DFT results

r²SCAN+rVV10 gives the etch step (*NH)SiF(CH3)2 + H2O(g) → *NH2 + SiF(CH3)2(OH)(g) (H2O breaking the last Si-N back bond) on (101)-oriented α-cristobalite SiO2 with 4.9 single surface silanol groups per square nanometer (1.63 nm² slab model) a ZPE correction to E_a (adsorbed state → TS) of -0.11 eV, a zero-point energy correction to the TS energy with respect to the isolated reactants of 0.01 eV, a ΔE_ZPE of adsorption into the pre-reaction state of 0.12 eV and a ΔZPE of reaction (isolated reactants to isolated products) of 0.05 eV.